First-principles data

r2SCAN, of the electrons alone, at long wavelengths predicts that LuCl₃ in Cmcm, orthorhombic has a birefringence of 0.197 and a refractive index of 1.900.

r2SCAN, of the electrons alone, at long wavelengths predicts that ordered Na₀.₂₅Li₀.₇₅I in Pmn2₁, orthorhombic has a birefringence of 0.011 and a refractive index of 1.708.

r2SCAN, of the electrons alone predicts that LiCl3·2H2O in P2/m has a birefringence of 0.627 and a refractive index of 1.717.

r2SCAN, of the electrons alone, at long wavelengths predicts that Na5AuSe12 in P21 has a birefringence of 0.096 and a refractive index of 2.665.

r2SCAN, of the electrons alone, at long wavelengths predicts that Tl2ThSnTe4 in P2/c has a birefringence of 0.211 and a refractive index of 3.510.

HSE06, of the electrons alone, at long wavelengths gives KBiC₂O₆ in C2/c, monoclinic a birefringence of 0.233 and a refractive index of 1.698.

r2SCAN, of the electrons alone, at long wavelengths predicts that GeAs4S4 in I41/a has a birefringence of 0.176 and a refractive index of 2.776.

r2SCAN, of the electrons alone, at long wavelengths gives Zr(OH)2F2·5H2O in P-1 a birefringence of 0.064 and a refractive index of 1.546.